r²SCAN+rVV10 on rev-vdW-DF2 geometries predicts that an ordered monolayer of the carboxylic acid C12H22O2 (R-COOH → RCOO* + H*, R = undec-10-enyl, H* on a surface anion) on bare (101)-oriented anatase TiO2 substrate (1-molecule cell, 2.58 molecules/nm²) (remark: this kind of calculation missed its lab check; such changes were mostly too negative) has a work function shift relative to the uncoated surface, from the vacuum potential step in the absence of band bending of -1.27 eV.
r²SCAN+rVV10 on rev-vdW-DF2 geometries gives an ordered monolayer of the alkene C10H20 (Si-H* + R-CH=CH2 → Si-CH2CH2R*, R = octyl) on Si(110), with one H on each top Si atom (4.79 molecules per nm², 2 per cell) (remark: this kind of calculation missed its lab check; such changes were mostly too negative) a work function shift relative to the uncoated surface, from the vacuum potential step in the absence of band bending of -0.75 eV.
optB88-vdW on rev-vdW-DF2 geometries gives an ordered monolayer of the carboxylic acid C12H22O2 (R-COOH → RCOO* + ½ H2, R = undec-10-enyl) on bare Rh(111) (4.6 molecules per nm², 2 per cell) (remark: this kind of calculation missed its lab check; such changes were mostly too negative; noisy by about 0.05 eV) a ΔWF upon coating of -1.27 eV.
rev-vdW-DF2 gives an ordered monolayer of the aminosilane C22H49NSi (O-H* + R-SiMe2(NMe2) → O-SiMe2R* + HNMe2, R = octadecyl) on hydroxylated monoclinic ZrO2(-111) with 4.5 bridging OH per nm² (1-molecule cell, 2.25 molecules/nm²) (remark: this kind of calculation missed its lab check; such changes were mostly too negative; includes a rearrangement of the surface) a work function shift relative to the uncoated surface, from the vacuum potential step in the absence of band bending of 0.12 eV.